rev-vdW-DF2 run on (110)-oriented silicon with hydrogen surface termination outside the reaction site, band of the Si-Si stretch of SiH3 bonded to Si (mixed with the motion of the slab's own bonds; one mode per cell) at the reacting site before the step SiH3* → SiH* + H2(g) (at two bonded surface atoms (Si-SiH3 and Si-H)), cell area 1.3 nm² (remark: less sure, as it couples to atoms that were held) finished: harmonic vibrational wavenumber ν̃ = 437 cm^-1